compound & system & functional & remark & core-level Ni 2p3/2 binding energy (from the Fermi level, calibrated to one measured line) [eV] \\
\hline
bare, unpassivated NiSi(010) (space group No. 62, Pnma setting, b shortest) & surface Ni atom (bonded to 5 Si, and to C of the adsorbate; 0.2 Å above the adsorbate-free surface's top heavy atom) beside reacted Mo(CO)6 (split into C5MoO5 (on Ni and Si) and CO (on Ni)), surface concentration Γ = 0.89 nm⁻² & RPBE ΔSCF on r2SCAN+rVV10 geometries & its lab check passed, but had no case like this; the thin slab distorts; the surface is metastable, as it has a lower form; its calibration, in a metal, may not carry over; other products may be lower & 853.46 \\